compound & case & method & remark & result \\
\hline
O$_{2}$ interstitial in amorphous Ga-Zn oxide with a cation ratio of Ga:Zn = 5:1 & site bordering a void, molecular O$_{2}$ with S = 1 for q = 0, O–Zn bond length 2.46 Å, other O without metal bonds & DD-PBE0 & a learned potential made the glass; not checked against measurements, and a related check on crystals missed; one site in one model & defect correlation energy U_eff 0.08 eV \\
clean RuAl(110) surface & surface Al atom (bonded to 6 Ru and Al, and to N of the adsorbate; level with the adsorbate-free surface's top heavy atom) beside reacted NF3 (split into N (on Al and Ru) and 3 × F (on Al and Ru)), surface coverage 1.00 nm⁻² & PBEsol ΔSCF on r2SCAN+rVV10 geometries & its lab check passed, but had no case like this; other products may be lower & Al 2p3/2 binding energy shift relative to the substrate peak 0.61 eV \\